Calculated properties

According to r²SCAN+rVV10, triclinic Pr3CBr5 [#2] (remark: 4f levels left out) has an energy above the hull (EAH) of 0.0 meV/atom and a ρ of 4.99 g/cm³.
At the r²SCAN+rVV10 level, monoclinic SnTeSe [#12] shows an energy above the hull (EAH) of 40 meV/atom, a cohesion energy of 3.17 eV atom⁻¹, a ρ of 6.09 g/cm³ and a formation enthalpy with spin-orbit coupling of -0.278 eV atom⁻¹.